BaAg2SiSe4 (I-42m): calculated and measured properties

Density: calculated: r2SCAN 5.5 g/cm³; HSEsol 5.7 g/cm³; HSE06 5.46 g/cm³; r2SCAN+rVV10 5.63 g/cm³ | expt.: 5.631 g/cm³ (tetragonal, calculated from X-ray cell)